First-principles data

1. cubic Al1 Ru1 (space group Pm-3m, no. 221), Ru-site In (In_Ru): RPBE (remark: not checked against measurements) ΔE_f relative to the most stable In site (Ru-rich limit set by E_f = 0 for a native defect) 1.05 eV, ΔE_f relative to the most stable In site (Al-rich limit set by E_f = 0 for a native defect) 0.00 eV, formation energy relative to the most stable In site, at the midpoint of the chemical potential range 0.01 eV
2. orthorhombic Si2 Ti1 (space group Fddd, no. 70), Si-site In (In_Si), a < b < c: GGA-PBEsol (remark: not checked against measurements) ΔE_f relative to the most stable In site (Ti-rich limit set by E_f = 0 for a native defect) 0.00 eV, ΔE_f relative to the most stable In site (Si-rich limit set by E_f = 0 for a native defect) 1.96 eV, formation energy relative to the most stable In site, at the midpoint of the chemical potential range 0.00 eV
3. CoSi (space group P213), In on Si's site: RPBE (remark: not checked against measurements) ΔE_f relative to the most stable In site (Co-rich limit set by E_f = 0 for a native defect) 0.00 eV, ΔE_f relative to the most stable In site (Si-rich limit set by E_f = 0 for a native defect) 0.00 eV, formation energy relative to the most stable In site, at the midpoint of the chemical potential range 0.00 eV
4. NiSi (space group Pnma), In on Ni's site: r²SCAN (remark: not checked against measurements) ΔE_f relative to the most stable In site (Ni-rich limit set by E_f = 0 for a native defect) 4.05 eV, ΔE_f relative to the most stable In site (Si-rich limit set by E_f = 0 for a native defect) 0.00 eV, formation energy relative to the most stable In site, at the midpoint of the chemical potential range 1.94 eV
5. tetragonal Al2 Cu1 (space group I4/mcm, no. 140), Cu-site In (In_Cu): RPBE (remark: not checked against measurements) ΔE_f relative to the most stable In site (Cu-rich limit set by E_f = 0 for a native defect) 1.66 eV, ΔE_f relative to the most stable In site (Al-rich limit set by E_f = 0 for a native defect) 0.53 eV, formation energy relative to the most stable In site, at the midpoint of the chemical potential range 1.09 eV